ωB97X-D3(BJ) gives gaseous TiCl3(OEt) (name: trichloro(ethoxo)titanium) a ZPE correction of 2.053 eV.
ωB97X-D3(BJ) predicts that gaseous BEtCl⁻ (singlet, anion of: chloro(ethyl)boron) has a ZPE correction of 1.818 eV.
ωB97X-D3(BJ) gives gaseous AsCl2(NHtBu) (name: (tert-butylamino)dichloroarsine) a ZPE correction of 3.876 eV.
ωB97X-D3(BJ) gives gaseous (CH2SiH2)2⁺ (doublet, cation of: 1,3-disilacyclobutane) a ZPE correction of 2.330 eV.
ωB97X-D3(BJ) predicts that gaseous Co(NH2)2⁻ (triplet, anion of: diamidocobalt) has a ZPE correction of 1.283 eV, a smallest harmonic wavenumber of 142 cm⁻¹ and a highest normal-mode frequency (harmonic) of 3568 cm⁻¹.
ωB97X-D3(BJ) predicts that gaseous AlCl3(thf)⁺ (doublet, cation of: trichloro(tetrahydrofuran)aluminium) has a ZPE correction of 3.411 eV.
ωB97X-D3(BJ) gives gaseous POCl2 (name: dichlorooxophosphorus) a ZPE correction of 0.196 eV.
ωB97X-D3(BJ) predicts that gaseous GeH2(iBu) (name: dihydrido(isobutyl)germanium) has a ZPE correction of 3.723 eV.
ωB97X-D3(BJ) predicts that gaseous SiMe2(SiH3) (name: dimethyl(silyl)silicon) has a ZPE correction of 2.692 eV.
ωB97X-D3(BJ) predicts that gaseous AsEt⁺ (doublet, cation of: ethylarsenic) has a ZPE correction of 1.720 eV, a smallest harmonic wavenumber of 159 cm⁻¹ and a highest normal-mode frequency (harmonic) of 3174 cm⁻¹.
ωB97X-D3(BJ) predicts that gaseous Zr(OH)2 (name: dihydroxozirconium) (remark: a ground state's spin is unsure) has a ZPE correction of 0.683 eV, a smallest harmonic wavenumber of 81 cm⁻¹ and a highest normal-mode frequency (harmonic) of 4007 cm⁻¹.
ωB97X-D3(BJ) gives gaseous YHCl2 (name: dichlorohydridoyttrium) a ZPE correction of 0.179 eV.
ωB97X-D3(BJ) gives gaseous SiMe3(SMe)⁺ (doublet, cation of: (methanethiolato)trimethylsilane) a ZPE correction of 4.091 eV.
ωB97X-D3(BJ) predicts that gaseous GeCl3Br⁻ (doublet, anion of: bromotrichlorogermane) has a ZPE correction of 0.106 eV, a smallest harmonic wavenumber of 57 cm⁻¹ and a highest normal-mode frequency (harmonic) of 368 cm⁻¹.
ωB97X-D3(BJ) predicts that gaseous Ir(CO)(PH3)⁺ (singlet, cation of: carbonyl(phosphine)iridium) has a ZPE correction of 1.024 eV, a smallest harmonic wavenumber of 82 cm⁻¹ and a highest normal-mode frequency (harmonic) of 2545 cm⁻¹.
ωB97X-D3(BJ) gives gaseous GaMe2(OSiH3)⁺ (doublet, cation of: dimethyl(siloxo)gallium) a ZPE correction of 2.720 eV.
ωB97X-D3(BJ) predicts that gaseous WClBr4⁺ (singlet, cation of: tetrabromochlorotungsten) has a ZPE correction of 0.146 eV, a smallest harmonic wavenumber of 33 cm⁻¹ and a highest normal-mode frequency (harmonic) of 417 cm⁻¹.
ωB97X-D3(BJ) predicts that gaseous InFBr⁺ (singlet, cation of: bromofluoroindium) has a ZPE correction of 0.078 eV.
ωB97X-D3(BJ) gives gaseous GaCl2(OiPr)⁻ (doublet, anion of: dichloro(isopropoxo)gallium) a ZPE correction of 2.724 eV.
ωB97X-D3(BJ) gives gaseous WCl3(OH)⁻ (quartet, anion of: trichloro(hydroxo)tungsten) a ZPE correction of 0.458 eV, a smallest harmonic wavenumber of 60 cm⁻¹ and a highest normal-mode frequency (harmonic) of 3798 cm⁻¹.
ωB97X-D3(BJ) predicts that gaseous RuO2Br2 (name: dibromodioxoruthenium) has a ZPE correction of 0.232 eV, a smallest harmonic wavenumber of 98 cm⁻¹ and a highest normal-mode frequency (harmonic) of 1078 cm⁻¹.
ωB97X-D3(BJ) predicts that gaseous Si(OH)(OEt)2⁺ (singlet, cation of: diethoxo(hydroxo)silicon) has a ZPE correction of 4.320 eV.
ωB97X-D3(BJ) predicts that gaseous Sn(NMe2)2 (name: bis(dimethylamido)tin) has a ZPE correction of 4.470 eV.
ωB97X-D3(BJ) predicts that gaseous Sn(allyl)⁻ (triplet, rearranged, anion of: (allyl)tin) has a ZPE correction of 1.864 eV.